First-principles data

[revTPSS] cubic BaZrO3 in Pm-3m (remark: the highest polar mode's): TO phonon frequency at Γ = 503 cm-1
[revPBE] kyawthuite (bismuth antimonate) (remark: the highest polar mode's): TO phonon frequency at Γ = 633 cm-1
[PBE] rocksalt sodium bromide in Fm-3m: TO phonon frequency at Γ = 122 cm-1; vs experiment: zone-centre TO phonon = 135 cm⁻¹ (far-infrared spectroscopy)
[r²SCAN0] rocksalt thulium monotelluride, explicit 4f valence electrons: TO phonon frequency at Γ = 105 cm-1; vs experiment: zone-centre TO phonon = 115 cm⁻¹ (IR reflectivity)